{"compound": "CsHg3Cl7", "space_group": "C2/m", "method": "r²SCAN+rVV10", "formation enthalpy [eV per atom]": -1.13}
{"compound": "Bi1 Ga1 Sr2 Te5", "space_group": "#36", "method": "r²SCAN+rVV10", "second-order elastic constant C44 [GPa]": 14.6, "second-order elastic constant C55 [GPa]": 32.5, "second-order elastic constant C66 [GPa]": 19.0}
{"compound": "Pd3 Rh1 Zr4", "space_group": "#6", "method": "r2SCAN meta-GGA", "second-order elastic constant C44 [GPa]": 57.5, "second-order elastic constant C55 [GPa]": 25.5, "second-order elastic constant C66 [GPa]": 57.4, "second-order elastic constant C15 [GPa]": 0.2, "second-order elastic constant C25 [GPa]": 2.0, "second-order elastic constant C35 [GPa]": 1.1}
{"compound": "Co1 I4 Tl2", "space_group": "#11", "method": "r²SCAN+U+rVV10", "magnitude of the Co spin magnetic moment with spin-orbit coupling [μ_B]": 2.56}
{"compound": "Ba2Mg4ZnIn3", "space_group": "P-4m2", "method": "r2SCAN meta-GGA", "Fermi-level density of states [per eV per atom]": 0.64}
{"compound": "Sr2SnSe3F2", "space_group": "Pnma", "method": "r2SCAN meta-GGA", "second-order elastic constant C11 [GPa]": 89.2, "second-order elastic constant C12 [GPa]": 35.6, "second-order elastic constant C13 [GPa]": 19.5, "second-order elastic constant C22 [GPa]": 79.3, "second-order elastic constant C23 [GPa]": 33.4, "second-order elastic constant C33 [GPa]": 75.3}
{"compound": "Ga1 Ir2", "space_group": "#10", "method": "r2SCAN meta-GGA", "interband contribution to ε2 at 3 eV": 16, "interband contribution to ε2 at 5 eV": 9.1}
{"compound": "C6H13HgNO2Se", "space_group": "P21", "method": "r²SCAN+rVV10", "avg. Bader charge (N) [e]": -1.16, "avg. Bader charge (H) [e]": 0.11, "avg. Bader charge (Hg) [e]": 0.69, "avg. Bader charge (C) [e]": 0.24, "avg. Bader charge (O) [e]": -1.27, "avg. Bader charge (Se) [e]": 0.14}
{"compound": "Li1 O8 Pb1 Ru2", "space_group": "#12", "method": "r2SCAN meta-GGA", "average volume per atom [Å3/atom]": 15.1}
{"compound": "caesium chlorochromate (CsCrO₃Cl)", "space_group": "#62", "method": "r2SCAN meta-GGA", "conduction-band density-of-states effective mass [m₀]": 14, "effective conduction band density of states (300 K) [cm^-3]": 1.4e+21, "energy of the next conduction band above the lowest one [eV]": 0.00, "hole effective mass [m₀]": 6.1, "hole density-of-states effective mass [m₀]": 9.0, "Nv at 300 K [cm^-3]": 6.8e+20}
{"compound": "Ag2 Cs3 O4", "space_group": "#63", "method": "r2SCAN meta-GGA", "ΔE to next VB (same spin) [eV]": 0.69}
{"compound": "InAl4Te7", "space_group": "Pmn21", "method": "r²SCAN+rVV10", "electron occupation of the 5s subshell per indium atom": 1.6, "indium 5s band centre (filled states only, valence band top at zero) [eV]": -3.83, "electron occupation of the 5p subshell per indium atom": 1.4, "electron occupation of the 3p subshell per aluminum atom": 1.8, "electron occupation of the 5s subshell per tellurium atom": 1.7, "tellurium 5s band centre (filled states only, valence band top at zero) [eV]": -10.93}
{"compound": "Pd5 Se1", "space_group": "#65", "method": "r2SCAN meta-GGA", "worst-axis ρ0λ [×10⁻¹⁶ Ω m²]": 12.2}
{"compound": "Ag3 Al2 Ga1", "space_group": "#11", "method": "r2SCAN meta-GGA", "main component Vzz of the EFG tensor at Ga [×10²¹ V/m²]": 3.55, "ηQ(Ga)": 0.80, "magnitude of CQ(Ga) [MHz]": 14.7, "max. NQR freq. (Ga) [MHz]": 8.08}
{"compound": "Au1 Mo1 Ti3", "space_group": "#63", "method": "r2SCAN meta-GGA", "plasma energy ħω_p [eV]": 2.42, "Fermi velocity vF (rms) [×10⁵ m/s]": 2.33, "resistivity–mean free path product (ρλ) [×10⁻¹⁶ Ω m²]": 21.1, "ωp,min [eV]": 1.29, "largest principal value of ωp [eV]": 3.04, "resistivity scaling figure of merit ρλ for the best axis [×10⁻¹⁶ Ω m²]": 14.7}
{"compound": "Fr2CuMnCl6", "space_group": "I4/mmm", "method": "r²SCAN+U+rVV10 shifted to the HSE06 gap", "n(E ⊥ c) at 589 nm": 3.07, "refractive index nc at 589 nm": 2.01}